Calculated properties

Formula; System; Method; Remark; Result
dissociation of adsorbed MoI into adsorbed Mo and I on Mo(110) with 8.0 preadsorbed O atoms per nm²; slab area 1.12 × 10⁻¹⁴ cm² per cell; optB88-vdW//rev-vdW-DF2; "the same calculation in rev-vdW-DF2 missed its lab check on clean surfaces' barriers; the layer rearranges into a higher form than its reference, and a lower one may exist; the barrier may be too high, as the path starts above the reactants' lowest state"; "activation barrier relative to the adsorbed reactant 0.99 eV; reverse E_a relative to isolated adsorbed products 0.63 eV"
reaction Ru(chd)(CO)3* → Ru(cyclo[CH2CHCHCHCHCH])(CO)3* + H* on Ru(10-11); chd: 1,3-cyclohexadiene; rev-vdW-DF2; this method missed its lab check; "activation barrier relative to the adsorbed reactant 0.29 eV; E_TS relative to the gas-phase reactant -4.19 eV"
reaction Ir(CH3C(O)CC(CH3)O)(acac)2* → Ir(acac)2* + CH3C(O)CC(CH3)O* on Ir(111); acac: acetylacetonate; rev-vdW-DF2; this method missed its lab check; activation barrier relative to the adsorbed reactant 0.66 eV
Br atom transfer from adsorbed Al(CH3)2Br to the Al-terminated Al3Ti(110) surface, leaving Al(CH3)2*; -; RPBE//rev-vdW-DF2; "an adsorbate has partly split; only an estimate, as no saddle converged; the top lies below the separated reactants or products"; activation barrier relative to the adsorbed reactant -0.08 eV
bond-breaking step that turns adsorbed SiH2F2 into adsorbed SiHF2 plus hydrogen adatom on Co/Si-terminated CoSi(100); -; r2SCAN+rVV10//rev-vdW-DF2; "the same calculation in rev-vdW-DF2 missed its lab check; it probably has a faster way to split; the slab's lower magnetic state isn't used"; "activation barrier relative to the adsorbed reactant 0.25 eV; E_TS relative to the gas-phase reactant -1.20 eV"
the reaction Al(C2H5)3* → Al(C2H5)2* + C2H5* on Al/Ni-terminated NiAl(110) precovered with 2.1 CH2CHCH2 per nm²; 0.94 nm² cell; rev-vdW-DF2; "this method missed its lab check on clean surfaces' barriers; only an estimate, as no saddle converged"; "activation barrier relative to the adsorbed reactant 0.25 eV; E_TS relative to the gas-phase reactant -0.84 eV; ΔE_TS relative to the clean surface (gas-phase reference for both) 0.15 eV"
the reaction Ru(CO)5* → Ru(CO)4* + CO* on Ru/Si-terminated CsCl-type RuSi(110); -; optB88-vdW//rev-vdW-DF2; "the same calculation in rev-vdW-DF2 missed its lab check; it probably has a faster way to split; further bonds break past the saddle"; "activation barrier relative to the adsorbed reactant 0.24 eV; E_TS relative to the gas-phase reactant -1.78 eV"
CH2CHN(CH2)CH2(a) → CH2CHNCH2(a) + CH2(a) at the Si-terminated NiSi2(111) surface; -; RPBE//rev-vdW-DF2; -; activation barrier relative to the adsorbed reactant 1.39 eV